Computed values

According to r2SCAN with semicore states, a Zn atom (bonded to 4 O at 1.92 to 2.01 Å) in Ga-Zn-O in the amorphous phase (Ga:Zn at. ratio 1:5) (sample 4, generated by quenching, no defect introduced) (remark: such values missed their lab check; a learned potential made the glass; the sign means little, as η is near 1) has a quadrupole coupling C_Q of ⁶⁷Zn of -11.4 MHz.
At the r2SCAN molecular dynamics level, the recoil ejection of HfF4 from the surface of fluorinated monoclinic HfO2(-111), with 18.3 F per nm², then modified (O replaced by 2 F: 2.3 per nm²) (10.42 eV outward recoil normal to the surface applied to all of HfF₄ including shared ligands, one trajectory, 3 Hf-F and 2 F-Hf bonds to the surface, Hf 1.52 Å below the highest atom, A = 1.31 nm², T = 0 K) (remark: may be off, as the trajectory didn't conserve energy well) shows a kinetic energy of the HfF4 along the normal (at 20.04 fs) of 8.73 eV, a kinetic energy of the HfF4 along the normal (at 41.04 fs) of 6.26 eV, a kinetic energy of the HfF4 along the normal (at 65.04 fs) of 4.24 eV, a kinetic energy of the HfF4 along the normal (at 98.04 fs) of 2.47 eV, a kinetic energy of the HfF4 along the normal (at 142.74 fs) of 0.73 eV and a kinetic energy of the HfF4 along the normal (at 211.75 fs) of 0.49 eV.
At the r2SCAN + T-matrix and Boltzmann transport level, Cu incorporated on the Ga sublattice (Cu_Ga) in α-Ga₂O₃ (charge q = 0, 2S = 2, direction-averaged) (remark: this method missed its lab check; leaves out scattering by the defect's spin or reorientation) shows a lattice thermal conductivity at 300 K (1e17 defects/cm³) of 16.3 W/(m K), a lattice thermal conductivity at 300 K (1e18 defects/cm³) of 16.3 W/(m K), a lattice thermal conductivity at 300 K (1e19 defects/cm³) of 16.3 W/(m K), a lattice thermal conductivity at 300 K (1e20 defects/cm³) of 16.1 W/(m K) and a lattice thermal conductivity at 300 K (1e21 defects/cm³) of 14.7 W/(m K).
At the PBEsol on r2SCAN geometries level, Co on B's site in HfB2 (P6/mmm) (remark: not checked against measurements; may not be converged with the cell's size) shows a solution energy (against bulk Co and bulk B) of 2.74 eV.
According to r2SCAN+rVV10, the reaction Cl* + H* → HCl(g) (recombinative desorption) at two bonded surface atoms (Ga-Cl and As-H) on otherwise clean GaAs(110) surface (1.35 nm² simulation cell) (remark: not checked against measurements) has a reaction energy (to the separated products) of 1.31 eV, a reaction energy (to the adsorbed products, before desorption) of 0.99 eV and a desorption energy of the gaseous product of 0.33 eV.
According to HSE06 hybrid DFT, the complex formed by Ca incorporated on the Al sublattice and Hf incorporated on the Al sublattice (Ca_Al–Hf_Al) in sapphire (Al₂O₃) (ground-state configuration in each charge state) (remark: not checked against measurements) has a lowest principal value of the elastic dipole (positive if it expands the crystal) (charge 0) of 27.7 eV, a middle principal value of the elastic dipole (positive if it expands the crystal) (charge 0) of 40.2 eV and a highest principal value of the elastic dipole (positive if it expands the crystal) (charge 0) of 40.2 eV.
At the r2SCAN+rVV10 level, one Kr atom in glassy InGaZnO₄ (at the transition state in the bottleneck of one simulation cell, centered 1.62 Å from the nearest atom of the unperturbed glass, shortest contact Kr···Zn 2.59 Å) (remark: a learned potential made the glass; bonds of the glass change; a lower path may be missing) shows a Bader charge of Kr of 0.02 e, a largest displacement of an atom of the glass of 1.25 Å and a strain energy of the glass of 3.13 eV.
At the RPBE//rev-vdW-DF2 level, CH₃CHI on F-precovered Rh(111) (9.9 F/nm²) (periodic surface cell of 1.01 square nanometres) (remark: the same calculation in rev-vdW-DF2 missed its lab check on clean surfaces; an adsorbed state may be short-lived) shows a formation energy (against CH4(g), HI(g) and H2(g)) of 1.94 eV.
At the HSE06 hybrid DFT level, defect complex V_O + 2 H near the heterointerface of an amorphous SiO₂ film on amorphous InGaZnO₄ (2.2 Å into the a-InGaZnO₄ from interface 2) (remark: one site in one model; the passivant doesn't stay bonded at the defect) shows a net spin moment (charge state +4) of 0.00 μB.
According to rev-vdW-DF2, an ordered monolayer of the phosphonic acid C11H26NO3P (R-PO(OH)2 → RPO3H* + ½ H2, R = 11-aminoundecyl) on clean TiN(100) surface (grafting density 3.74 molecules/nm², 1 per simulation cell) (remark: this kind of calculation missed its lab check; such tilts were far too large) has a tilt of the tails from the surface normal of 49 degrees.
According to r2SCAN on HSE06 geometries, the complex formed by Ga incorporated on the Si sublattice and vanadium incorporated on the Si sublattice in 4H-SiC (4H polytype, charge -1, spin 1/2, on the hexagonal site of Si and the quasi-cubic site of Si, about Cs symmetry, nucleus: Si with 4 C at 1.84 to 1.90 Å, 3.12 Å from the atom with the most spin, mean of 2 alike) (remark: the isotropic part lacks core polarization) has an isotropic ²⁹Si hyperfine coupling a of -32.4 MHz and an axial ²⁹Si hyperfine coupling b (A∥ = a + 2b) of -1.66 MHz.
According to r2SCAN+rVV10, the reaction Si-H* + Zr(NEtMe)4 → Si-Zr(NEtMe)3* + HNEtMe (ligand exchange on a hydrogen-ended surface) on H-saturated Si(100)-2×1 (two H per dimer, one on each Si) (computational cell spanning 1.18 nm^2) (remark: crowded by its periodic images; the saddle covers only part of the step) has a H-N distance at the transition state (a bond that the reaction forms) of 1.35 Å, a Zr-Si distance at the transition state (a bond that the reaction forms) of 4.53 Å, a Si-H distance at the transition state (a bond that the reaction breaks) of 1.81 Å, a Zr-N distance at the transition state (a bond that the reaction breaks) of 2.21 Å and a lower bound on the transition state's imaginary frequency of 979 cm-1.
According to LAK on r2SCAN geometries, an O atom (bonded to 2 In and 1 Ga; 2.51 Å from the defect) at an O vacancy (charge +2; the missing O was bonded to 1 In, 1 Ga and 2 Zn; nearest metals Ga at 2.5 Å, In at 2.6 Å, Zn at 2.6 Å, Zn at 3.4 Å and Ga at 3.5 Å) in a-In–Ga–Zn–O with cation ratio In:Ga:Zn = 1:2:1 (remark: such values missed their lab check; a learned potential made the glass) has a quadrupole coupling C_Q of ¹⁷O of 5.57 MHz.
According to DD-r2SCAN, Fe on Ga's site next to Si on Ga's site in wurtzite GaN (P63mc) (in its lowest form at each charge) (remark: not checked against measurements) has a relaxation volume (charge +1, Fermi level at the valence band top) of -3.9 Å³, a relaxation volume (charge +1, Fermi level at the conduction band bottom) of 2.2 Å³, a slope of the formation energy with tensile biaxial strain in the (001) plane (charge +1, Fermi level at the valence band top) of 36 meV/%, a slope of the formation energy with tensile strain under uniaxial stress along [100] (charge +1, Fermi level at the valence band top, minimum over orientations) of 5 meV/% and a slope of the formation energy with tensile strain under uniaxial stress along [100] (charge +1, Fermi level at the valence band top, maximum over orientations) of 17 meV/%.
According to HSE06 on r2SCAN geometries, cubic In₂O₃ (Ia-3) doped with 1.9×10²¹ cm⁻³ Se (6.25% of the In sites) (ordered neutral dopants, site CN = 6 (O neighbors), undoped-host lattice (r2SCAN), site sym. 1, w/o SOC) (remark: not checked against measurements; another form is close in energy, and other methods may prefer it) has a shift on doping of the lowest level into which the conduction band edge splits of -2.246 eV, a spectral weight of the lowest level into which the conduction band edge splits of 16 %, a shift on doping of the second-lowest level into which the conduction band edge splits of 0.141 eV and a spectral weight of the second-lowest level into which the conduction band edge splits of 74 %.
At the optB88-vdW//rev-vdW-DF2 level, MoO₂(acac)2* → MoO(acac)2* + O* on the Mo(321) surface carrying 5.4 adsorbed Al per nm² (1.67 nm² cell, acac: acetylacetonate) (remark: the same calculation in rev-vdW-DF2 missed its lab check on clean surfaces' barriers; the clean surface was searched harder than the layer) shows an energy of the transition state less that on the clean surface, both relative to the gas of 1.08 eV.
According to optB86b-vdW on r2SCAN geometries, Sn incorporated on the Si sublattice (Sn_Si) in IrSi (Pnma, #62) (remark: not checked against measurements) has a solution energy (against bulk Sn and bulk Si) of 1.37 eV.
According to PBEsol ΔSCF on r2SCAN+rVV10 geometries, an F atom (bonded to Cl) of intact adsorbed ClF3 on hydroxylated wurtzite ZnO(0001) (5.6 bridging OH/nm²) (surface coverage 0.92 nm⁻²) (remark: its lab check passed, but had no case like this; the slab has an unscreened polarization field; partly dissociated, with a bond stretched by over 18%; the slab's own field lowers the top's lines by roughly 0.2 eV against the substrate's; at best metastable, as a reacted form is lower; a bond of the surface opens; less sure, as electrons probably drifted into a level that the hole pulls down) has a core-level F 1s binding energy (from the vacuum level of the adsorbate-free surface, calibrated to one measured line) of 688.26 eV.
According to rev-vdW-DF2, Hf(MeCp)(CH3) adsorbed on Hf/N-terminated HfN(100) has a shortest bond from adsorbate Hf to surface N of 2.11 Å, a shortest bond from adsorbate Hf to surface Hf of 3.09 Å, a shortest bond from adsorbate C to surface Hf of 2.52 Å, a longest Hf-C bond length within the adsorbate of 2.56 Å and a longest C-C bond length within the adsorbate of 1.50 Å.
At the ωB97M-V//ωB97X-D3(BJ) level, gaseous ZrF4(NCMe) (name: (acetonitrile)tetrafluorozirconium) shows a root-mean-square radius of the extra electron's orbital in the rearranged anion of 1.8 Å.
According to PBEsol on rescaled r2SCAN geometries, a free-standing (10-10) slab, 0.44 nm thick, of Pt₂Al₃ (P-3m1, #164) (thickness 4 atomic layers, two Al-terminated surfaces, T = 300 K, I ∥ [0001]) (remark: not checked against measurements; very sensitive to the Fermi level) has a ballistic conductance per width (Fermi level shifted by -0.2 eV) of 0.701 G₀/nm, a ballistic conductance per width (Fermi level shifted by -0.1 eV) of 0.506 G₀/nm, a ballistic conductance per width (Fermi level shifted by +0.1 eV) of 0.897 G₀/nm and a ballistic conductance per width (Fermi level shifted by +0.2 eV) of 0.918 G₀/nm.
At the optB88-vdW on rev-vdW-DF2 geometries level, an ordered monolayer of the carboxylic acid C13H26O2 (R-COOH → RCOO* + ½ H2, R = dodecyl) on clean ZrN(100) surface (grafting density 3.82 molecules/nm², 2 per simulation cell) (remark: not checked against measurements) shows a reaction energy per molecule (from the uncoated surface and the gas, negative if favourable) of -4.45 eV.
At the ωB97M-V/SMD//B3LYP-D4 level, the first transition state in the aqueous cleavage of the Si-C bond of Si(OH)3-CH2F (a cluster model of a low-k film, as made or after a plasma) by OH⁻ (3 further explicit waters, etchant at 1 mol/L, associative path; at this point: Si-O forms) shows a Si-C Wiberg bond order (bond to the leaving group) of 0.72, an intrinsic atomic orbital charge on the central Si of 1.79 e, an intrinsic atomic orbital charge on the leaving C of -0.39 e and a Si-O Wiberg bond order (forming bond) of 0.20.
At the r2SCAN with HSE06 band edges level, interstitial Co in Si2CN4 (Aea2) (remark: a lower state may be missing; less sure for a partly filled d or f shell; a charge may not be stable; the host's gap may be too narrow) shows a transition level above valence band (0/-1) of 3.91 eV, a transition level below conduction band (0/-1) of 1.87 eV, a transition level above valence band (-1/-2) of 4.04 eV and a transition level below conduction band (-1/-2) of 1.73 eV.
According to HISS, an N vacancy with added H near the interface of Si₃N₄ on the polar faces of Al₀.₂₅Ga₀.₇₅N (1.2 Å into a-Si₃N₄ from interface 1, where Si₃N₄ meets the metal-polar (0001) face of Al₀.₂₅Ga₀.₇₅N) (remark: one site in one model; a metastable level in HSE06; the glass itself may hold the carrier; the passivant doesn't stay bonded at the defect; its depth differs with its charge; the same calculation in HSE06 missed its lab check) has a transition level above valence band of Al0.25Ga0.75N (+3/+2) of 0.83 eV.
According to ωB97M-V//ωB97X-D3(BJ), the gas-phase ligand exchange NiCp(NO) + Al(CH3)3 → Ni(CH3)(NO) + Al(CH3)2Cp (remark: not checked against measurements; spin-contaminated) has a reaction enthalpy at 298 K of 135.4 kJ/mol, a Gibbs energy of reaction at 100 °C and 1 bar of 123.5 kJ/mol, a Gibbs energy of reaction at 200 °C and 1 bar of 120.5 kJ/mol, a Gibbs energy of reaction at 300 °C and 1 bar of 117.4 kJ/mol and a Gibbs energy of reaction at 400 °C and 1 bar of 114.3 kJ/mol.
At the HSE06 hybrid DFT level, the complex formed by B incorporated on the Mg sublattice and N incorporated on the O sublattice (B_Mg–N_O) in MgO (charge -1, spin 1/2, about Cs symmetry, nucleus: O with 5 Mg at 1.95 to 2.05 Å, 2.81 Å from the atom with the most spin) (remark: this charge is never the stable one) shows a principal ¹⁷O hyperfine value (smallest in size) of -27.7 MHz, a principal ¹⁷O hyperfine value (middle in size) of -27.8 MHz, a principal ¹⁷O hyperfine value (largest in size) of -40.5 MHz and a core-polarization part of the isotropic ¹⁷O hyperfine coupling of 2.81 MHz.
According to HSE06 hybrid DFT, Re incorporated on the Ti sublattice (Re_Ti) in rutile TiO₂ (total magnetization (μB): 2 for q = +1, 3 for q = 0, metastable minimum for q = +1) (remark: the carrier changes its orbital on the way; depends on the cell's size; from an extrapolated curve; such barriers missed their lab check, and real ones can be far lower) has a classical capture barrier from the configuration-coordinate curves (electron capture at charge +1) of 0.03 eV.
According to BEEF-vdW on rescaled rev-vdW-DF2 geometries, outward diffusion of P at the Si-terminated ZrSi2(021) surface (axes c < a < b, 1.6 P atoms/nm², from its most stable site up to 2.58 Å deep to that on the surface) (remark: not checked against measurements; a whole plane shifted sideways, so it may depend on the slab's size; metastable, as a structure with a displaced host atom lies over 1 eV lower; the saddle leads to a state with a displaced host atom; not the effective barrier, as the route passes a lower minimum that would trap the atom) has an energy of the saddle point relative to the starting site (without zero-point energy) of 0.39 eV.
According to DFT (PBEsol), the band of the rock of CH3 bonded to In (the higher in wavenumber of 2 such; 2 modes per cell) at the reacting site after the step Hf-O-H* + InMe3 → Hf-O-InMe2* + CH4 (earlier: HfCl4 binds at O-H and loses Cl as HCl, then H2O replaces the grafted group's Cl with OH, releasing HCl (three times)) on OH-terminated α-cristobalite SiO₂(101) with 4.9 single Si-OH groups per nm² (slab model with a cell area of 1.6 nm²) (remark: not checked against measurements; noisy force constants; the product may have lower forms) has an infrared intensity (per cell, field normal to the surface) of 39 km/mol.
According to optB88-vdW//rev-vdW-DF2, the reaction Ti(CH3)2Cp2* → Ti(CH3)2(Cp)* + (Cp)* on Si/Ti-terminated Ti5Si3(0001) (remark: the same calculation in rev-vdW-DF2 missed its lab check; the program warned about an electronic state; the path may rise further; only an estimate, as no saddle converged) has an activation barrier from the adsorbed reactant of 0.42 eV and an energy of the transition state relative to the gas-phase reactant of -1.40 eV.
According to transition-state theory on HSE06//r2SCAN+rVV10 with r2SCAN+rVV10's prefactor, a single Cr adatom on bare AlN(10-10) (remark: the same calculation in r2SCAN+rVV10 missed its lab check on barriers; assumes that the spin changes freely along the path) has a rate per path of hopping in the second easiest direction (25 °C) of 6e-05 s⁻¹, a rate per path of hopping in the second easiest direction (100 °C) of 0.17 s⁻¹, a rate per path of hopping in the second easiest direction (250 °C) of 1500 s⁻¹ and a rate per path of hopping in the second easiest direction (400 °C) of 220000 s⁻¹.